DFT results

[DFT-r2SCAN] La2PtSi3 [P6/mmm, no. 191]: density = 7.01 g/cm³, energy above competing phases = -75 meV/atom, cohesive energy = 5.69 eV/atom, states at Fermi level = 0.50 per eV per atom
[DFT-PBE] B2Ho3Ru7 [R-3m, no. 166] (remark: 4f levels left out): theoretical band gap = 0.0 eV
[DFT-PBE] Ga4Li4Y3 [Immm, no. 71]: formation energy = -0.4 eV/atom
[DFT-r2SCAN] Be2LaRu3 [P6/mmm, no. 191]: theoretical band gap = 0.0 eV
[r2SCAN+U] BaCo2O4 [Ama2]: formation energy = -1.7 eV/atom
[DFT-PBE] CoPt3 [Pm-3m]: largest atomic moment = 2.12 μB, magnetisation = 0.00 T, size of the spin polarisation at Fermi level = 0.0 %, lead of parallel spins over the best other order = -3 meV per magnetic atom; vs measured: ordered moment 1.64 μB (L1_2 ordered, for Co, bulk, chemically ordered, polarized neutron scattering), saturation magnetisation 0.377 T
[r2SCAN+rVV10] ordered CoI1.5Cl0.5 [C2, no. 5]: volume = 33 Å³/atom
[DFT-r2SCAN] Fe2O4Sr [Cm, no. 8]: largest atomic moment = 3.46 μB, magnetisation = 0.00 T, lead of parallel spins over the best other order = -454 meV per magnetic atom
[r2SCAN+rVV10] AsCd2I4Tl3 [P-4m2, no. 115]: volume = 36 Å³/atom
[DFT-r2SCAN] Er7Os2Po2 [Imm2]: density = 11.12 g/cm³, states at Fermi level = 0.475 per eV per atom
[DFT-r2SCAN] BaNb2O6 [Pmma, no. 51]: net magnetic moment = 0.0 μB/atom
[r2SCAN+U] BaLaNiO6Tc [P1, no. 1]: formation energy = -2.5 eV/atom
[PBEsol+DMFT at 600 K with U = 6 eV, paramagnetic] La2YMn3P3O3 [Cmme], u: 6.0, double counting: following, kelvin: 600: paramagnet's gap by DMFT = 0.6 eV, paramagnet's largest lasting local moment along one axis by DMFT = 4.3 μB, largest instantaneous local moment along one axis by DMFT = 4.38 μB
[DFT-r2SCAN] PTi3 [Cmcm, no. 63]: volume = 15 Å³/atom
[DFT-HSE06] FLaTe [P6_3/mmc, no. 194]: theoretical band gap = 1.6 eV
[DFT-r2SCAN] IrNi2Si [Imma, no. 74]: density = 12.03 g/cm³, cohesive energy = 5.69 eV/atom, states at Fermi level = 0.538 per eV per atom
[DFT-r2SCAN] BiIrRh3Sb3 [Pm, no. 6]: bulk modulus = 141 GPa
[r2SCAN+rVV10] Cd2KMn2P3 [R3m, no. 160]: largest atomic moment = 3.97 μB, magnetisation = 0.00 T, lead of parallel spins over the best other order = -349 meV per magnetic atom
[DFT-HSE06] Cu2SnBr2Cl4 [P1]: theoretical least direct gap = 2.02 eV, density = 3.50 g/cm³, energy above competing phases = 32 meV/atom
[DFT-PBE] Cl6MnTl2V [Fm-3m, no. 225]: net magnetic moment = 0.0 μB/atom
[DFT-HSE06] osarsite (AsOsS): theoretical band gap = 1.9 eV; vs measured: optical gap 1.3 eV (298 K, approximate, diffuse reflectance)
[DFT-r2SCAN] glaserite-type LuO8P2Rb3: density = 4.61 g/cm³, energy above competing phases = -38 meV/atom, cohesive energy = 5.34 eV/atom
[DFT-PBE] Cs2CuF6 [Fm-3m, no. 225]: net magnetic moment = 0.1 μB/atom
[r2SCAN+U] CoF6Mn2 [P2/m, no. 10]: density = 4.10 g/cm³, energy above competing phases = 76 meV/atom